First-principles data

Calculations on Al (space group Fm-3m) (fully relaxed (110)[001] shear deformation) with r2SCAN meta-GGA (remark: past the first instability in r2SCAN) yield a distance between the Al-Al neighbours that the load stretches most (at 21% shear strain) of 3.087 Å, a distance between the Al-Al neighbours that the load stretches most (at 24.5% shear strain) of 3.144 Å, a distance between the Al-Al neighbours that the load stretches most (at 28% shear strain) of 3.204 Å, a distance between the Al-Al neighbours that the load stretches most (at 31.5% shear strain) of 3.268 Å and a distance between the Al-Al neighbours that the load stretches most (at 35% shear strain) of 3.336 Å.